Compound & Space group & Case & Theory & Remark & Result \\
\hline
Pb$_{3}$CGe$_{2}$ & I$\bar{4}$m2 & - & PET-OMAD-S (machine-learned potential) & - & V/N 26.8 Å3/atom \\
InGa$_{2}$P$_{2}$As & Imm2 & -2.4% uniaxial strain along [100] & GFN1-xTB (tight binding) & - & V/N 23.5 Å3/atom \\
Rb$_{2}$Ni$_{2}$Nb$_{4}$O$_{13}$ & C2/m & - & r2SCAN & - & largest single-site spin moment (m$_{max}$) 1.690 Bohr magnetons \\
TiCrN$_{2}$ & P3m1 & - & PET-OMat-S (machine-learned potential) & - & V/N 11.4 Å3/atom \\
La$_{2}$LuAlO$_{6}$ & C2/m & -1.2% uniaxial strain along [010] & PBEsol & - & electron band mass 1.11 m_0 \\
In$_{4}$Ga$_{4}$SSe$_{7}$ & P3m1 & - & r2SCAN & - & hole effective mass (harmonic mean over directions) 0.241 m_0 \\
Rb$_{2}$GeSe$_{3}$ & C2/m & -2.4% uniaxial strain along [001] & PBE & - & electron band mass 1.02 m_0 \\
Au$_{3}$Sb & P$\bar{6}$m2 & - & optB88-vdW & - & calculated bandgap energy 0.00 eV \\
Co$_{2}$Ni$_{9}$ZnO$_{16}$ & P$\bar{4}$m2 & - & PBE+U & - & lattice parameter along the a axis 5.850 angstrom; c 8.322 angstrom \\
MgHgSeTe & Pmm2 & - & PBE & - & ΔH$_{f}$ -0.60 eV atom⁻¹ \\
SrBaZr$_{2}$O$_{6}$ & P4/mmm & - & PBEsol & doubtful & hole effective mass (harmonic mean over directions) 1.197 m_0 \\
Mn$_{2}$Fe$_{2}$CoNi$_{3}$ & P4mm & at 5 GPa & PBEsol & doubtful & spin polarization near the Fermi level 19.08 % \\
kappa-Fe$_{3}$AlC & Pm$\bar{3}$m & - & MACE-MPA-0 (machine-learned potential) & - & polycrystalline longitudinal sound velocity 7.559 km s⁻¹; polycrystalline shear wave velocity 4.258 km s⁻¹; θ$_{D}$ from elastic constants 643.9 K \\
InScN2 & I-42d & - & PBE & - & V/N 15.5 Å3/atom \\
Ni2AgIn3 & Cmmm & - & r2SCAN & - & V/N 18.8 Å3/atom \\
RuNi$_{3}$Ge$_{3}$Si & Pm & +2.4% biaxial strain in the (001) plane & PBEsol & - & lattice parameter along the a axis 5.674 angstrom; cell parameter along the b axis 3.217 angstrom; c 5.925 angstrom; ρ 8.031 g/cm³; average nearest-neighbor distance 2.360 angstrom; shortest Ni–neighbor distance in the first coordination shell 2.287 angstrom \\